Simulation summary

Compound; Space group; Case; Functional; Remark; Result
Ga2MoO6; P42/mnm, no. 136; cadmium substituting for gallium, 1 in 8; PBEsol0; -; "calculated ε(lowest unoccupied) − ε(highest occupied) 1.739 eV; total spin magnetic moment of the cell 1 Bohr magnetons; maximum site-projected spin moment 0.683 Bohr magnetons"
MgAu2Al; P63/mmc, no. 194; -; r2SCAN meta-GGA; -; mean density of states in a window of roughly ±0.4 eV centred on E_F 0.211 states/eV per atom
orthorhombic NiGe(001) slab; -; 11.5 Å film; DFT (PBEsol); -; mean density of states in a window of roughly ±0.2 eV centred on E_F 0.471 states/eV per atom
Al8P4Sb3As; R3m; neutral Sb vacancy, 32-atom cell; DFT (PBEsol); -; "average outward movement of the atoms coordinating the defect site -0.264 Å; largest displacement magnitude among host-lattice atoms 0.714 Å"
WReS3Te; P21/m, no. 11; freestanding sheet, 3 layers; rVV10; -; calculated VBM–CBM gap 0.00 eV
Al3BN4; -; sheet; DFT (PBEsol); -; "average nearest-neighbour interatomic distance 1.619 Å; thickness between the outermost atoms 0.000 Å; length of lattice vector a 5.936 Å; mean interatomic distance between boron and its 3 nearest neighbouring atoms 1.515 Å; mean interatomic distance between aluminum and its 3 nearest neighbouring atoms 1.786 Å"
Pt3PdGe2Si2; Pm, no. 6; -; r2SCAN meta-GGA; -; "length of lattice vector a 5.695 Å; b 3.629 Å; cell parameter along the c axis 6.090 Å; lattice angle β of the conventional cell 90.28 deg"
Ge3N4; I-43d; neutral Ge vacancy, 28-atom cell; PBE0@PBE; doubtful; calculated maximum gap around the Fermi energy 1.887 eV